Q: What does HSE06 give for YPbGe (space group Pm)?
A: The ΔH_mix relative to YGe₂ (Cmcm) and YPb₂ (Cmcm) is 74.99 meV atom⁻¹.